Relaxed structures from a DFT study of Pd on Ge's site in Ge4SeS3 (P-1)

They can include metastable forms and reference structures, such as a clean host or a free molecule. Learned potentials proposed many of the starting structures, and made any amorphous part.

A periodic cell (Ge31PdS24Se8, charge -1, atomic moments summing to 0.8 μB), relaxed in r2SCAN+rVV10 with forces of up to 0.15 eV/Å left:
64
Lattice="2.3529 -11.3034 -0.0003 -11.5463 -0.0593 -0.0006 -3.515 2.8268 -10.6645" pbc="T T T"
Pd -1.667 -6.865 -9.627
Ge -6.826 -7.458 -9.427
Ge -10.254 -4.567 -9.389
Ge -4.44 -4.641 -9.369
Ge -13.739 -1.782 -9.434
Ge -7.964 -1.799 -9.394
Ge -11.462 1.044 -9.401
Ge -5.693 0.994 -9.378
S -3.661 -8.008 -9.178
S -9.215 -7.852 -9.121
S -6.848 -5.035 -9.091
S -12.572 -4.715 -9.15
S -10.311 -2.163 -9.094
S -4.569 -2.211 -9.096
S -8.07 0.574 -9.087
S -13.847 0.659 -9.135
Se -0.684 -7.641 -7.33
S -3.904 -5.066 -7.054
S -9.72 -5.022 -7.038
S -10.927 0.638 -7.029
S -5.131 0.616 -7.028
Se -6.371 -7.814 -6.928
Se -7.457 -2.179 -6.917
Se -1.747 -2.009 -6.931
Ge -3.793 -7.506 -6.834
Ge -9.778 -7.43 -6.8
Ge -1.521 -4.582 -6.803
Ge -2.794 1.206 -6.805
Ge -7.344 -4.716 -6.733
Ge -4.933 -1.782 -6.734
Ge -10.775 -1.743 -6.73
Ge -8.564 0.98 -6.727
Ge -4.119 -9.496 -3.98
Ge -7.676 -6.77 -3.983
Ge -1.901 -6.725 -4.002
Ge -11.078 -3.89 -3.98
Ge -5.296 -3.862 -4.005
Ge -8.853 -1.106 -3.979
Ge -3.068 -1.058 -4.008
Ge -9.902 -9.512 -3.875
Se -5.161 -6.388 -3.763
Se -6.337 -0.725 -3.758
S -1.745 -9.117 -3.663
Se -10.932 -6.424 -3.747
S -8.707 -3.511 -3.675
S -2.928 -3.466 -3.699
Se -12.108 -0.731 -3.722
S -7.533 -9.161 -3.614
S -4.608 -9.167 -1.605
S -8.059 -6.32 -1.611
S -2.288 -6.292 -1.629
S -5.77 -3.514 -1.635
S -0.022 -3.478 -1.606
S -9.22 -0.706 -1.605
S -3.464 -0.651 -1.633
S 1.18 -9.121 -1.43
Ge -1.249 -9.548 -1.269
Ge -4.659 -6.748 -1.256
Ge -8.158 -3.903 -1.317
Ge -2.413 -3.872 -1.326
Ge -5.831 -1.099 -1.269
Ge -6.995 -9.592 -1.236
Ge -10.43 -6.718 -1.223
Ge -11.609 -1.128 -1.205

A periodic cell (Ge31PdS24Se8, charge -1, atomic moments summing to 0.8 μB), relaxed in r2SCAN+rVV10 with forces of up to 0.17 eV/Å left:
64
Lattice="2.3529 -11.3034 -0.0003 -11.5463 -0.0593 -0.0006 -3.515 2.8268 -10.6645" pbc="T T T"
Pd -12.833 -7.275 -10.257
Ge -6.705 -7.535 -9.392
Ge -10.361 -4.621 -9.433
Ge -13.701 -1.943 -9.375
Ge -7.997 -1.832 -9.407
Ge -5.754 1.078 -9.42
Ge -4.462 -4.685 -9.346
Ge -11.384 0.903 -9.343
S -3.647 -7.905 -9.175
S -12.7 -4.89 -9.203
S -9.093 -7.973 -9.132
S -6.848 -5.096 -9.073
S -4.554 -2.261 -9.065
S -10.36 -2.228 -9.068
S -13.776 0.485 -9.138
S -8.107 0.564 -9.062
Se -0.634 -7.767 -7.773
S -9.77 -5.087 -7.098
S -5.167 0.622 -7.086
S -3.92 -5.096 -7.027
S -10.917 0.562 -6.954
Se -6.343 -7.874 -6.878
Ge -9.827 -7.504 -6.898
Se -7.479 -2.225 -6.922
Se -1.71 -2.155 -6.877
Ge -2.816 1.176 -6.89
Ge -3.752 -7.522 -6.824
Ge -1.516 -4.753 -6.83
Ge -7.393 -4.772 -6.736
Ge -10.759 -1.84 -6.676
Ge -4.961 -1.776 -6.73
Ge -8.543 0.92 -6.683
Ge -5.288 -3.888 -3.954
Ge -8.825 -1.158 -3.956
Ge -3.023 -1.074 -3.953
Ge -9.83 -9.568 -3.916
Ge -4.165 -9.501 -3.912
Ge -7.668 -6.858 -3.909
Ge -1.92 -6.709 -3.937
Ge -11.094 -3.884 -3.906
S -1.777 -9.113 -3.671
Se -10.947 -6.425 -3.722
Se -5.155 -6.419 -3.712
S -8.702 -3.564 -3.652
Se -6.316 -0.744 -3.747
S -2.918 -3.484 -3.646
Se -12.084 -0.747 -3.539
S -7.526 -9.219 -3.418
S -8.062 -6.344 -1.566
S -2.291 -6.303 -1.567
S -5.772 -3.542 -1.591
S -9.13 -0.81 -1.556
S -3.491 -0.649 -1.597
S -4.575 -9.209 -1.529
S 1.119 -9.121 -1.547
S -0.012 -3.49 -1.527
Ge -1.3 -9.538 -1.289
Ge -8.164 -3.926 -1.291
Ge -2.388 -3.872 -1.274
Ge -5.849 -1.114 -1.255
Ge -4.654 -6.81 -1.205
Ge -10.439 -6.726 -1.199
Ge -7.033 -9.763 -0.981
Ge -11.475 -1.057 -1.003

A periodic cell (Ge71PdS54Se18, charge -1, atomic moments summing to 0.8 μB), relaxed in r2SCAN+rVV10:
144
Lattice="6.8548 8.5378 -10.6638 6.9353 8.5062 10.6651 10.3842 -8.4173 -10.6642" pbc="T T T"
Se 17.775 0.866 -18.442
Ge 14.643 1.103 -17.54
Ge 14.245 -0.934 -14.66
Ge 18.871 4.782 -14.666
Ge 16.442 1.879 -14.643
Ge 13.087 4.737 -14.646
Se 18.975 2.24 -14.497
S 16.612 -0.531 -14.381
Se 13.218 2.21 -14.423
S 15.453 5.105 -14.337
S 21.237 5.142 -14.314
S 13.76 -0.584 -12.298
S 10.29 2.229 -12.264
S 16.077 2.258 -12.269
S 12.583 5.054 -12.285
S 18.358 5.065 -12.298
S 11.469 -3.367 -12.235
Ge 11.369 -0.951 -11.983
Ge 10.194 4.652 -11.986
Ge 15.977 4.679 -11.988
Ge 13.699 1.827 -11.945
Ge 12.534 7.479 -11.931
Ge 18.271 7.483 -11.912
Pd 10.228 -7.137 -10.299
Ge 12.715 -4.428 -9.463
Ge 21.918 6.925 -9.451
Ge 9.379 -1.722 -9.37
Ge 15.11 -1.64 -9.402
Ge 11.644 1.141 -9.352
Ge 8.19 3.874 -9.418
Ge 13.908 3.997 -9.408
Ge 19.685 4.006 -9.407
Ge 10.535 6.728 -9.403
Ge 17.436 1.152 -9.333
Ge 16.237 6.811 -9.348
S 10.391 -4.69 -9.203
S 8.144 6.283 -9.156
S 10.466 9.173 -9.194
S 21.692 9.262 -9.224
S 12.742 -2.019 -9.108
S 9.273 0.742 -9.055
S 11.537 3.564 -9.079
S 17.316 3.565 -9.076
S 13.844 6.412 -9.059
S 19.566 6.404 -9.079
S 16.15 9.214 -9.061
S 15.052 0.771 -9.049
S 7.629 -5.017 -7.059
S 5.2 6.379 -7.116
S 6.417 0.662 -7.008
S 12.177 0.724 -6.992
S 10.974 6.377 -7.024
S 16.75 6.379 -6.988
Se 13.205 9.262 -6.965
Ge 10.016 -4.659 -6.859
Se 9.811 -2.068 -6.883
Se 8.618 3.59 -6.919
Se 14.395 3.603 -6.92
Ge 7.545 6.917 -6.905
Se 19.001 9.264 -6.906
Ge 9.744 9.622 -6.935
Ge 5.386 3.988 -6.752
Ge 6.573 -1.745 -6.737
Ge 12.317 -1.686 -6.729
Ge 8.788 1.05 -6.699
Ge 14.541 1.08 -6.686
Ge 11.125 3.977 -6.71
Ge 16.907 3.976 -6.71
Ge 13.336 6.745 -6.7
Ge 19.121 6.748 -6.703
Ge 15.721 9.625 -6.713
Ge 8.461 -1.024 -3.967
Ge 10.838 1.884 -3.973
Ge 7.257 4.647 -3.952
Ge 9.636 7.542 -4.013
Ge 15.411 7.55 -3.986
Ge 11.849 10.319 -3.976
Ge 17.632 10.335 -3.971
Ge 14.27 -0.987 -3.921
Ge 4.994 1.875 -3.891
Ge 16.655 1.867 -3.912
Ge 13.053 4.65 -3.945
Ge 18.823 4.622 -3.904
Ge 14.213 13.257 -3.901
Se 9.783 5.014 -3.75
Se 14.362 10.712 -3.755
Se 5.187 -0.657 -3.735
Se 10.974 -0.642 -3.733
S 7.376 2.244 -3.661
Se 4.009 4.958 -3.714
Se 15.56 5.022 -3.701
S 12.006 7.909 -3.697
S 17.779 7.932 -3.679
S 16.6 13.584 -3.665
S 13.199 2.252 -3.628
S 18.946 2.254 -3.431
S 8.046 -0.609 -1.601
S 13.778 -0.597 -1.57
S 10.318 2.209 -1.623
S 16.045 2.278 -1.55
S 6.874 5.051 -1.586
S 12.632 5.075 -1.591
S 9.14 7.858 -1.645
S 14.904 7.888 -1.636
S 11.439 10.696 -1.609
S 2.367 -0.739 -1.539
S 4.561 2.164 -1.52
S 13.758 13.51 -1.538
Ge 6.755 7.468 -1.352
Ge 7.926 1.814 -1.316
Ge 10.259 4.626 -1.265
Ge 12.518 7.501 -1.339
Ge 9.064 10.277 -1.331
Ge 14.847 10.308 -1.274
Ge 11.383 13.128 -1.281
Ge 13.634 1.816 -1.247
Ge 4.499 4.572 -1.214
Ge 16.035 4.73 -1.19
Ge 2.118 1.615 -1.009
Ge 13.806 16.025 -0.963
Ge 5.956 1.1 1.197
Ge 11.706 1.093 1.282
Ge 8.231 3.918 1.304
Ge 14.016 3.925 1.295
Ge 10.49 6.782 1.259
Ge 12.826 9.592 1.31
S 5.851 3.526 1.579
S 11.631 3.522 1.598
S 8.121 6.345 1.585
S 13.926 6.354 1.573
S 10.433 9.198 1.608
S 12.728 12.005 1.567
S 2.917 3.495 3.537
S 8.748 3.498 3.655
Se 5.202 6.363 3.747
Se 10.985 6.376 3.732
S 7.579 9.145 3.69
Se 9.804 12.043 3.74
Ge 5.278 3.819 3.924
Ge 11.124 3.846 3.952
Ge 7.721 6.732 3.954
Ge 9.957 9.515 3.969
Ge 9.61 7.455 6.737
Se 6.362 7.819 7.145

A periodic cell (Ge31PdS24Se8, charge +1, net moment 1 μB), relaxed in HSE06:
64
Lattice="2.3529 -11.3034 -0.0003 -11.5463 -0.0593 -0.0006 -3.515 2.8268 -10.6645" pbc="T T T"
Pd -1.422 -7.13 -10.077
Ge -6.757 -7.458 -9.412
Ge -10.354 -4.609 -9.444
Ge -2.187 -1.86 -9.357
Ge -7.993 -1.811 -9.399
Ge -11.382 0.931 -9.368
Ge -5.729 1.072 -9.437
Ge -4.493 -4.636 -9.34
S -9.121 -7.934 -9.163
S -3.581 -7.862 -9.196
S -12.713 -4.866 -9.204
S -13.787 0.513 -9.174
S -6.868 -5.044 -9.058
S -10.356 -2.227 -9.086
S -4.567 -2.228 -9.055
S -8.071 0.595 -9.087
Se -0.693 -7.689 -7.767
S -9.786 -5.057 -7.125
S -5.163 0.648 -7.117
Ge -9.84 -7.451 -6.962
S -3.94 -5.053 -7.026
S -10.894 0.575 -7.005
Ge -2.835 1.214 -6.968
Se -6.308 -7.842 -6.924
Se -7.491 -2.189 -6.923
Se -1.721 -2.114 -6.883
Ge -3.758 -7.455 -6.797
Ge -1.561 -4.687 -6.801
Ge -7.406 -4.732 -6.727
Ge -10.749 -1.819 -6.719
Ge -4.971 -1.748 -6.719
Ge -8.526 0.943 -6.72
Ge -5.324 -3.865 -3.952
Ge -8.863 -1.148 -3.96
Ge -4.215 -9.496 -3.865
Ge -7.709 -6.827 -3.887
Ge -1.977 -6.706 -3.869
Ge -11.125 -3.874 -3.884
Ge -3.069 -1.078 -3.924
Ge -9.854 -9.57 -3.788
Se -11 -6.416 -3.651
Se -5.204 -6.399 -3.689
Se -6.364 -0.724 -3.702
S -1.847 -9.095 -3.556
S -8.749 -3.538 -3.618
S -2.961 -3.469 -3.606
Se -12.126 -0.742 -3.48
S -7.552 -9.198 -3.372
S -8.106 -6.317 -1.56
S -5.813 -3.533 -1.601
S -3.536 -0.663 -1.587
S -4.706 -9.183 -1.472
S -2.365 -6.28 -1.531
S -0.054 -3.443 -1.495
S -9.179 -0.781 -1.545
S 1.099 -9.121 -1.437
Ge -8.19 -3.914 -1.278
Ge -1.352 -9.573 -1.206
Ge -10.467 -6.69 -1.153
Ge -4.734 -6.739 -1.19
Ge -2.451 -3.858 -1.249
Ge -5.882 -1.131 -1.228
Ge -7.025 -9.746 -1.054
Ge -11.5 -1.122 -1.025

A periodic cell (Ge31PdS24Se8), relaxed in HSE06:
64
Lattice="2.3529 -11.3034 -0.0003 -11.5463 -0.0593 -0.0006 -3.515 2.8268 -10.6645" pbc="T T T"
Pd -1.69 -6.885 -9.603
Ge -6.846 -7.447 -9.422
Ge -10.221 -4.595 -9.377
Ge -4.496 -4.629 -9.366
Ge -7.974 -1.817 -9.369
Ge -2.225 -1.753 -9.404
Ge -11.465 1.003 -9.388
Ge -5.719 0.956 -9.381
S -13.863 0.624 -9.155
S -3.666 -8.037 -9.136
S -9.227 -7.879 -9.141
S -6.874 -5.031 -9.062
S -12.545 -4.759 -9.14
S -10.317 -2.21 -9.058
S -4.59 -2.221 -9.065
S -8.083 0.563 -9.062
Se -0.806 -7.587 -7.43
S -3.915 -5.076 -7.065
S -9.717 -5.05 -7.031
S -10.941 0.612 -7.029
S -5.148 0.597 -7.037
Se -6.415 -7.828 -6.93
Ge -9.841 -7.436 -6.876
Se -7.471 -2.192 -6.894
Se -1.762 -2.037 -6.919
Ge -2.85 1.226 -6.886
Ge -3.852 -7.495 -6.775
Ge -1.55 -4.601 -6.77
Ge -7.341 -4.729 -6.701
Ge -10.789 -1.765 -6.708
Ge -4.949 -1.796 -6.702
Ge -8.588 0.961 -6.712
Ge -5.302 -3.878 -3.973
Ge -8.834 -1.153 -3.969
Ge -3.055 -1.084 -3.968
Ge -4.111 -9.519 -3.924
Ge -7.687 -6.814 -3.939
Ge -1.909 -6.748 -3.919
Ge -11.067 -3.934 -3.942
Ge -9.865 -9.571 -3.724
Se -10.939 -6.466 -3.681
Se -5.174 -6.412 -3.74
S -8.699 -3.554 -3.658
S -2.935 -3.485 -3.671
Se -12.082 -0.773 -3.676
Se -6.321 -0.75 -3.744
S -1.745 -9.131 -3.59
S -7.523 -9.204 -3.548
S -4.591 -9.195 -1.561
S -8.06 -6.339 -1.59
S -2.308 -6.308 -1.587
S -5.772 -3.543 -1.616
S -0.012 -3.531 -1.58
S -9.187 -0.758 -1.597
S -3.474 -0.678 -1.611
S 1.15 -9.135 -1.262
Ge -8.157 -3.926 -1.314
Ge -2.415 -3.888 -1.314
Ge -5.837 -1.135 -1.267
Ge -6.951 -9.657 -1.195
Ge -1.291 -9.592 -1.212
Ge -4.675 -6.766 -1.244
Ge -10.419 -6.718 -1.167
Ge -11.557 -1.196 -1.184

A periodic cell (Ge31PdS24Se8, charge -1, net moment 1 μB), relaxed in HSE06:
64
Lattice="2.3529 -11.3034 -0.0003 -11.5463 -0.0593 -0.0006 -3.515 2.8268 -10.6645" pbc="T T T"
Pd -1.34 -7.177 -10.222
Ge -6.746 -7.489 -9.38
Ge -10.406 -4.571 -9.404
Ge -13.71 -1.913 -9.361
Ge -8.021 -1.797 -9.371
Ge -5.763 1.11 -9.412
Ge -4.468 -4.656 -9.325
Ge -11.402 0.957 -9.34
S -3.64 -7.876 -9.171
S -9.118 -7.925 -9.112
S -6.855 -5.06 -9.054
S -12.726 -4.801 -9.146
S -4.564 -2.242 -9.058
S -13.787 0.531 -9.134
S -8.117 0.598 -9.065
S -10.379 -2.174 -9.047
Se -0.646 -7.716 -7.715
S -9.791 -5.045 -7.095
S -5.162 0.652 -7.099
S -3.932 -5.069 -7.019
S -10.916 0.611 -6.969
Se -6.332 -7.835 -6.891
Ge -9.845 -7.454 -6.872
Se -7.494 -2.186 -6.903
Se -1.748 -2.086 -6.866
Ge -2.817 1.215 -6.896
Ge -3.755 -7.486 -6.829
Ge -1.544 -4.676 -6.808
Ge -7.42 -4.735 -6.73
Ge -10.789 -1.779 -6.68
Ge -4.966 -1.737 -6.733
Ge -8.545 0.958 -6.707
Ge -9.862 -9.572 -3.879
Ge -4.227 -9.497 -3.875
Ge -7.707 -6.846 -3.893
Ge -1.977 -6.719 -3.904
Ge -11.134 -3.876 -3.885
Ge -5.31 -3.87 -3.935
Ge -8.866 -1.141 -3.947
Ge -3.054 -1.083 -3.933
Se -10.996 -6.426 -3.708
Se -5.193 -6.409 -3.695
Se -6.355 -0.729 -3.726
S -1.85 -9.111 -3.612
S -8.748 -3.539 -3.635
S -2.946 -3.484 -3.615
Se -12.109 -0.755 -3.537
S -7.558 -9.208 -3.398
S -8.117 -6.313 -1.566
S -2.332 -6.309 -1.552
S -5.814 -3.527 -1.59
S -9.146 -0.799 -1.555
S -3.526 -0.649 -1.586
S -4.665 -9.194 -1.495
S 1.079 -9.109 -1.532
S -0.034 -3.502 -1.516
Ge -1.334 -9.549 -1.25
Ge -8.207 -3.902 -1.289
Ge -2.412 -3.883 -1.254
Ge -4.704 -6.776 -1.195
Ge -10.488 -6.71 -1.211
Ge -5.879 -1.11 -1.245
Ge -7.051 -9.759 -1.024
Ge -11.502 -1.096 -1.007

A periodic cell (Ge31PdS24Se8, charge -2), relaxed in HSE06:
64
Lattice="2.3529 -11.3034 -0.0003 -11.5463 -0.0593 -0.0006 -3.515 2.8268 -10.6645" pbc="T T T"
Pd -12.85 -7.234 -10.438
Ge -6.737 -7.51 -9.361
Ge -10.417 -4.558 -9.385
Ge -8.052 -1.784 -9.376
Ge -5.782 1.121 -9.396
Ge -4.454 -4.675 -9.32
Ge -13.696 -1.921 -9.347
Ge -11.411 0.968 -9.318
S -9.112 -7.923 -9.066
S -3.632 -7.875 -9.13
S -12.731 -4.828 -9.122
S -4.554 -2.256 -9.054
S -13.779 0.52 -9.099
S -6.845 -5.074 -9.049
S -10.409 -2.153 -9.025
S -8.148 0.605 -9.047
Se -0.613 -7.749 -7.667
S -9.789 -5.039 -7.075
S -5.164 0.64 -7.086
S -3.928 -5.081 -7.01
Se -6.346 -7.834 -6.865
Se -7.499 -2.184 -6.91
S -10.929 0.614 -6.94
Ge -9.84 -7.453 -6.806
Ge -3.76 -7.502 -6.811
Ge -1.534 -4.694 -6.798
Se -1.754 -2.093 -6.844
Ge -2.81 1.189 -6.841
Ge -7.422 -4.73 -6.729
Ge -10.802 -1.774 -6.651
Ge -4.971 -1.743 -6.733
Ge -8.559 0.961 -6.685
Ge -9.865 -9.568 -3.966
Ge -1.948 -6.736 -3.955
Ge -4.194 -9.489 -3.891
Ge -7.701 -6.844 -3.897
Ge -11.149 -3.877 -3.883
Ge -5.308 -3.877 -3.921
Ge -8.901 -1.107 -3.895
Ge -3.056 -1.087 -3.927
Se -10.967 -6.435 -3.77
S -1.8 -9.131 -3.706
Se -5.179 -6.412 -3.697
Se -6.376 -0.728 -3.724
S -8.761 -3.511 -3.626
S -2.948 -3.49 -3.607
Se -12.123 -0.747 -3.529
S -7.575 -9.193 -3.407
S 1.051 -9.079 -1.634
S -8.129 -6.301 -1.57
S -2.285 -6.341 -1.586
S -5.827 -3.517 -1.584
S -3.543 -0.629 -1.587
S -4.54 -9.208 -1.542
S -0.021 -3.574 -1.543
S -9.186 -0.764 -1.517
Ge -1.349 -9.511 -1.322
Ge 1.035 -6.642 -1.267
Ge -8.224 -3.891 -1.287
Ge -2.36 -3.926 -1.26
Ge -4.639 -6.84 -1.213
Ge -5.893 -1.091 -1.247
Ge -7.128 -9.716 -0.956
Ge -11.549 -0.994 -0.953

A periodic cell (Ge31PdS24Se8, charge +2), relaxed in HSE06:
64
Lattice="2.3529 -11.3034 -0.0003 -11.5463 -0.0593 -0.0006 -3.515 2.8268 -10.6645" pbc="T T T"
Ge -7.052 -7.254 -9.623
Ge -2.415 -1.611 -9.587
Ge -4.551 -4.598 -9.476
Ge -7.996 -1.802 -9.414
Ge -11.569 1.125 -9.395
Ge -10.166 -4.711 -9.328
Ge -5.585 0.946 -9.344
S -2.978 -7.955 -9.093
Pd -12.132 -7.802 -9.066
S -12.47 -5.418 -9.114
S -6.943 -4.946 -9.109
S -10.357 -2.286 -9.076
S -4.682 -2.193 -9.128
S -7.992 0.622 -9.081
S -9.574 -7.81 -8.979
S -13.958 0.932 -9.037
Se -6.292 -7.781 -7.22
S -3.911 -5.048 -7.162
Se -1.78 -2.112 -7.152
S -10.953 0.655 -7.109
S -5.113 0.575 -6.963
S -9.71 -5.058 -6.933
Se -7.512 -2.157 -6.915
Ge -3.765 -7.436 -6.842
Ge -1.557 -4.678 -6.846
Ge -10.821 -1.751 -6.771
Ge -8.573 1.02 -6.779
Ge -7.344 -4.68 -6.674
Ge -4.998 -1.832 -6.714
Se -0.519 -7.851 -6.635
Ge -2.782 0.889 -6.61
Ge -9.551 -7.415 -6.517
Ge -5.331 -3.85 -3.972
Ge -8.853 -1.146 -4.006
Ge -3.105 -1.104 -3.967
Ge -9.976 -9.521 -3.936
Ge -4.177 -9.503 -3.943
Ge -7.716 -6.75 -3.907
Ge -11.09 -3.865 -3.934
Ge -1.968 -6.691 -3.847
Se -5.199 -6.382 -3.768
Se -12.155 -0.745 -3.756
S -2.964 -3.484 -3.658
Se -6.355 -0.719 -3.707
S -7.616 -9.146 -3.637
Se -10.982 -6.395 -3.645
S -8.724 -3.536 -3.629
S -1.825 -9.1 -3.535
S -9.281 -0.677 -1.657
S -4.733 -9.147 -1.593
S 1.102 -9.147 -1.568
S -8.079 -6.368 -1.552
S -5.793 -3.529 -1.594
S -0.051 -3.436 -1.559
S -3.477 -0.671 -1.609
S -2.348 -6.287 -1.524
Ge -7.098 -9.588 -1.327
Ge -4.752 -6.711 -1.264
Ge -8.171 -3.923 -1.29
Ge -2.448 -3.852 -1.285
Ge -11.646 -1.084 -1.301
Ge -1.227 -9.616 -1.248
Ge -10.422 -6.809 -1.205
Ge -5.853 -1.132 -1.248

A periodic cell (Ge31PdS24Se8, charge +1, net moment 1 μB), relaxed in DD-RSH-CAM with forces of up to 0.11 eV/Å left:
64
Lattice="2.3529 -11.3034 -0.0003 -11.5463 -0.0593 -0.0006 -3.515 2.8268 -10.6645" pbc="T T T"
Pd -1.442 -7.12 -10.057
Ge -10.358 -4.599 -9.451
Ge -6.756 -7.464 -9.417
Ge -2.181 -1.86 -9.362
Ge -7.996 -1.807 -9.416
Ge -11.386 0.93 -9.378
Ge -5.738 1.077 -9.445
Ge -4.486 -4.639 -9.344
S -9.125 -7.937 -9.168
S -3.617 -7.878 -9.192
S -12.701 -4.818 -9.193
S -13.79 0.516 -9.179
S -6.862 -5.044 -9.058
S -10.349 -2.221 -9.087
S -4.559 -2.23 -9.052
S -8.076 0.59 -9.092
Se -0.703 -7.684 -7.768
S -9.781 -5.057 -7.134
S -5.164 0.643 -7.123
Ge -9.847 -7.458 -6.958
S -3.931 -5.056 -7.029
S -10.892 0.573 -7.008
Ge -2.834 1.221 -6.961
Se -6.324 -7.838 -6.915
Se -7.487 -2.19 -6.939
Se -1.721 -2.099 -6.88
Ge -3.764 -7.463 -6.8
Ge -1.551 -4.678 -6.801
Ge -7.405 -4.738 -6.722
Ge -10.744 -1.818 -6.71
Ge -4.963 -1.748 -6.711
Ge -8.526 0.946 -6.714
Ge -5.325 -3.863 -3.961
Ge -8.867 -1.143 -3.961
Ge -4.211 -9.491 -3.872
Ge -7.713 -6.831 -3.897
Ge -1.978 -6.706 -3.878
Ge -11.128 -3.881 -3.898
Ge -3.07 -1.072 -3.933
Ge -9.853 -9.569 -3.789
Se -5.203 -6.397 -3.678
Se -6.363 -0.725 -3.701
S -1.845 -9.093 -3.559
Se -10.997 -6.424 -3.647
S -8.751 -3.536 -3.617
S -2.966 -3.464 -3.596
Se -12.125 -0.749 -3.491
S -7.547 -9.197 -3.379
S -8.103 -6.316 -1.562
S -5.82 -3.534 -1.605
S -3.537 -0.663 -1.589
S -4.69 -9.184 -1.473
S -2.361 -6.279 -1.527
S -0.054 -3.466 -1.508
S -9.18 -0.783 -1.547
S 1.106 -9.128 -1.426
Ge -8.194 -3.916 -1.272
Ge -1.345 -9.57 -1.197
Ge -4.725 -6.748 -1.176
Ge -2.442 -3.862 -1.238
Ge -5.881 -1.13 -1.22
Ge -10.461 -6.7 -1.137
Ge -7.022 -9.737 -1.044
Ge -11.51 -1.139 -1.013

A periodic cell (Ge31PdS24Se8), relaxed in DD-RSH-CAM:
64
Lattice="2.3529 -11.3034 -0.0003 -11.5463 -0.0593 -0.0006 -3.515 2.8268 -10.6645" pbc="T T T"
Pd -1.689 -6.888 -9.6
Ge -6.847 -7.446 -9.432
Ge -10.222 -4.599 -9.382
Ge -4.497 -4.628 -9.372
Ge -7.974 -1.818 -9.377
Ge -2.227 -1.753 -9.412
Ge -11.464 1 -9.395
Ge -5.717 0.957 -9.386
S -13.865 0.626 -9.159
S -3.672 -8.037 -9.136
S -9.231 -7.88 -9.142
S -6.877 -5.029 -9.067
S -12.547 -4.753 -9.142
S -10.317 -2.212 -9.061
S -4.594 -2.22 -9.066
S -8.082 0.563 -9.067
Se -0.807 -7.586 -7.425
S -3.915 -5.076 -7.064
S -9.717 -5.051 -7.029
S -10.939 0.61 -7.029
S -5.147 0.597 -7.035
Se -6.418 -7.825 -6.929
Ge -9.838 -7.438 -6.869
Se -7.473 -2.19 -6.893
Se -1.766 -2.032 -6.918
Ge -2.847 1.223 -6.881
Ge -3.849 -7.496 -6.769
Ge -1.548 -4.601 -6.766
Ge -7.341 -4.731 -6.697
Ge -10.788 -1.767 -6.703
Ge -4.946 -1.796 -6.696
Ge -8.585 0.96 -6.709
Ge -5.304 -3.876 -3.976
Ge -8.836 -1.152 -3.976
Ge -3.058 -1.082 -3.975
Ge -4.114 -9.517 -3.929
Ge -7.689 -6.813 -3.944
Ge -1.912 -6.745 -3.922
Ge -11.07 -3.933 -3.946
Ge -9.867 -9.57 -3.734
Se -10.937 -6.47 -3.682
Se -5.171 -6.414 -3.741
S -8.701 -3.554 -3.66
S -2.936 -3.485 -3.673
Se -12.079 -0.777 -3.679
Se -6.319 -0.752 -3.745
S -1.747 -9.129 -3.592
S -7.522 -9.203 -3.549
S -4.589 -9.196 -1.556
S -8.058 -6.338 -1.589
S -2.306 -6.306 -1.583
S -5.77 -3.544 -1.612
S -0.012 -3.533 -1.576
S -9.183 -0.758 -1.596
S -3.471 -0.678 -1.61
S 1.155 -9.138 -1.266
Ge -8.158 -3.924 -1.309
Ge -2.418 -3.885 -1.308
Ge -5.834 -1.135 -1.259
Ge -6.951 -9.655 -1.191
Ge -1.288 -9.59 -1.206
Ge -4.675 -6.766 -1.234
Ge -10.417 -6.72 -1.158
Ge -11.556 -1.198 -1.177

A periodic cell (Ge31PdS24Se8, charge -1, net moment 1 μB), relaxed in DD-RSH-CAM with forces of up to 0.12 eV/Å left:
64
Lattice="2.3529 -11.3034 -0.0003 -11.5463 -0.0593 -0.0006 -3.515 2.8268 -10.6645" pbc="T T T"
Pd -1.333 -7.187 -10.209
Ge -6.751 -7.491 -9.385
Ge -10.41 -4.571 -9.408
Ge -13.712 -1.909 -9.368
Ge -8.023 -1.798 -9.378
Ge -5.765 1.113 -9.416
Ge -4.465 -4.657 -9.329
Ge -11.405 0.958 -9.344
S -3.656 -7.877 -9.166
S -9.126 -7.924 -9.108
S -6.854 -5.057 -9.059
S -12.73 -4.787 -9.141
S -10.382 -2.173 -9.052
S -4.568 -2.242 -9.059
S -13.792 0.538 -9.135
S -8.119 0.597 -9.072
Se -0.647 -7.716 -7.664
S -9.793 -5.041 -7.092
S -5.166 0.652 -7.097
S -3.933 -5.069 -7.014
S -10.915 0.612 -6.966
Se -6.341 -7.831 -6.885
Ge -9.838 -7.45 -6.851
Se -7.496 -2.184 -6.902
Se -1.754 -2.077 -6.863
Ge -2.819 1.206 -6.879
Ge -3.759 -7.487 -6.822
Ge -1.545 -4.67 -6.801
Ge -7.421 -4.736 -6.729
Ge -10.79 -1.779 -6.677
Ge -4.964 -1.736 -6.728
Ge -8.543 0.96 -6.705
Ge -8.859 -1.147 -3.964
Ge -9.859 -9.571 -3.89
Ge -4.232 -9.497 -3.887
Ge -7.706 -6.842 -3.9
Ge -1.985 -6.715 -3.909
Ge -11.135 -3.877 -3.896
Ge -5.31 -3.869 -3.938
Ge -3.058 -1.084 -3.94
Se -10.997 -6.429 -3.712
Se -5.188 -6.411 -3.694
Se -6.347 -0.731 -3.728
S -1.858 -9.108 -3.615
S -8.749 -3.544 -3.638
S -2.946 -3.485 -3.616
Se -12.105 -0.762 -3.551
S -7.548 -9.206 -3.414
S -8.11 -6.314 -1.563
S -5.81 -3.532 -1.585
S -9.133 -0.805 -1.567
S -3.522 -0.65 -1.585
S -4.668 -9.199 -1.493
S 1.07 -9.103 -1.545
S -2.33 -6.306 -1.546
S -0.032 -3.498 -1.512
Ge -8.206 -3.902 -1.282
Ge -1.334 -9.547 -1.244
Ge -4.703 -6.774 -1.183
Ge -10.483 -6.711 -1.204
Ge -2.418 -3.879 -1.245
Ge -5.875 -1.114 -1.236
Ge -7.027 -9.758 -1.044
Ge -11.491 -1.123 -1.025
